## Al1 Pd4 Sn3 Y2 [P-4m2]
r²SCAN results
average Bader charge of Y: 1.76 e
average Bader charge of Pd: -1.27 e
average Bader charge of Al: 1.40 e
average Bader charge of Sn: 0.05 e